* RbBaHgBi (F-43m): GGA-PBEsol incompressibility 23 GPa